Calculated properties

ωB97M-V//ωB97X-D3(BJ) gives gaseous HfF(NH3) (name: amminefluorohafnium) (remark: not checked against measurements) a vertical electron affinity of -0.03 eV.